DFT results

formula  case  theory  remark  vacuum level at the polarization's positive face minus that at its negative face [eV]
Pca2_1 ZrO2 (101) slab in vacuum (7 cation layers)  polar c axis, bare surfaces  LDA on r2SCAN+rVV10 geometries  not checked against measurements; it may have no barrier to the lower form; only metastable  -1.67